Formula, Space group, Method, Remark, ω_max(Γ) [cm⁻¹]
BiHg4Se2Cl5, "P2_1/c, no. 14", r2SCAN+rVV10, without LO-TO splitting, 297
Ca2ScSbO6, "Fm-3m, no. 225", r2SCAN+rVV10, without LO-TO splitting, 882
Zr3TiO8, Fmm2, r2SCAN meta-GGA, without LO-TO splitting, 749
ScTaS4, C2, r2SCAN meta-GGA, without LO-TO splitting, 377